Calculations on a neutral O interstitial in Sc3InGaN5 [R3m] (40-atom cell, from the pure elements) with r2SCAN+D3(BJ)-ATM (remark: doubtful: it includes the strain energy of another functional's geometry) yield a formation enthalpy of 0.81 eV.
Calculations on a neutral Fe vacancy defect (Vac_Fe) in Fe₂Pt₄Ni₃ [C2/m, No. 12] (36-atom supercell, referenced to the pure elements) with r²SCAN yield a formation enthalpy of 1.87 eV.